Compound	Case	Method	Remark	Barrier to the wall stepping through the defect in the more favorable direction [eV]	Energy barrier for the domain wall to step through the defect in the harder direction [eV]	Ea for domain-wall motion past the defect (overall, easy direction) [eV]	Highest overall energy barrier for domain-wall motion past the defect in the harder direction [eV]	Clean-wall barrier for an equal wall area [eV]
Si-for-Hf substitution at the (010)-plane 180° ferroelectric domain wall in o-phase (Pca2_1) HfO2	with the tetragonal pattern reversed and the polar layers in register, which is locally Pbca, charge 0, defect at (0, 0, 0) of the non-polar parent's cell, one defect per 106 Å² of wall, wall moving with oxygen crossing the cation plane	LDA on r2SCAN+rVV10 geometries	not checked against measurements	0.987	1.334	1.757	1.766	1.542